Calculated properties

* CoIn [P6/mmm, No. 191], substitutional Ga on the In site (site 2 of 2), substituted fraction x = 1/18: DFT-PBEsol substitutional energy -0.40 eV